orthorhombic Pb$_{2}$SbNbO$_{6}$ in Amm2, (001) in-plane biaxial strain of +1.6%
functional: SevenNet-0 (machine-learned potential)
volume: 17 Å³/atom

trigonal Hg$_{2}$STe in P3m1, +2% strain along [0001], no Poisson relaxation
functional: DFT-PBEsol
mean distance to the nearest neighbour: 2.637 Å
shortest distance from Te to its first shell of neighbours: 2.788 Å
longest distance from Te to its first shell of neighbours: 2.840 Å

tetragonal Mg$_{2}$CdHg$_{2}$Se$_{5}$ in I$\bar{4}$m2
functional: DFT (LDA)
elastic constant C13: 48.47 GPa
elastic constant C33: 61.72 GPa
elastic constant C44: 22.58 GPa
Poisson's ratio (Hill average): 0.372
longitudinal speed of sound in a polycrystal: 3.554 km/s
transverse speed of sound in a polycrystal: 1.605 km/s

AuSn2Sb2 in P-3m1, at 2 GPa
functional: PET-MAD-S 1.6 (machine-learned potential)
volume: 25 Å³/atom